First-principles data

Crystal, Method, Remark, Result
amorphous In66Al21Si13 oxide, r2SCAN+rVV10, a learned potential made the glass, material density 5.606 g/cm³; E 104 GPa; average coordination number of the cations 5.16; bond length averaged over all bonds 2.037 Å; ΔE_form -2.24 eV per atom
"a-Hf–Ti–Al–O (26.8 at.% Hf, 3.7 at.% Ti, 3.4 at.% Al and 66.1 at.% O)", r2SCAN with HSE06's shift, a learned potential made the glass, calculated optical band gap E_g from the Tauc plot 4.45 eV; n at 633 nm 2.082
"a-Si–La–Al–O (18.2 at.% Si, 12.4 at.% La, 5.8 at.% Al and 63.6 at.% O)", r2SCAN+rVV10, a learned potential made the glass, material density 3.977 g/cm³; E 79.6 GPa; average coordination number of the cations 5.08; bond length averaged over all bonds 2.073 Å; ΔE_form -3.32 eV per atom
"a-Ti–Ba–O (29.8 at.% Ti, 5.3 at.% Ba and 64.9 at.% O)", r2SCAN+rVV10, a learned potential made the glass, material density 4.201 g/cm³; E 96.3 GPa; average coordination number of the cations 6.09; bond length averaged over all bonds 2.143 Å; ΔE_form -3.34 eV per atom
"a-Si–Al–La–O (18.2 at.% Si, 12.7 at.% Al, 5.5 at.% La and 63.6 at.% O)", r2SCAN+rVV10, a learned potential made the glass, material density 3.287 g/cm³; E 87.1 GPa; average coordination number of the cations 4.58; bond length averaged over all bonds 1.889 Å; ΔE_form -3.18 eV per atom
amorphous Si49Te51, r2SCAN+rVV10, a learned potential made the glass, material density 4.076 g/cm³; E 26.8 GPa; average number of nearest neighbors per atom 2.99; ΔE_form 0.0512 eV per atom
"a-Al–Si–Ti–O–N (22.6 at.% Al, 15.3 at.% Si, 2.4 at.% Ti, 40.6 at.% O and 19.1 at.% N)", HSE, a learned potential made the glass, calculated bandgap with tail states 3.56 eV
"a-La–Si–Ta–O (18.8 at.% La, 10.6 at.% Si, 6 at.% Ta and 64.5 at.% O)", r²SCAN, a learned potential made the glass, static relative permittivity ε_r 16.8